amorphous InGaZnO4 with a low mass density of 5.24 g cm⁻³, metal atom (of those within 4 Å) whose 1s level changes most at interstitial H (charge +1) / HSE06 on r2SCAN geometries (remark: such values missed their lab check; a learned potential made the glass; some sites aren't minima in HSE06) / absolute ⁷¹Ga C_Q (mean of 11 sites where that metal is Ga): 17.1 MHz / lowest gallium-71 quadrupolar coupling magnitude C_Q across 11 sites where the atom is gallium: 7.4 MHz / absolute ⁷¹Ga C_Q (highest of 11 sites where that metal is Ga): 29.3 MHz / ⁷¹Ga NMR C_Q magnitude spread (1σ, 11 sites where that atom is Ga): 6.3 MHz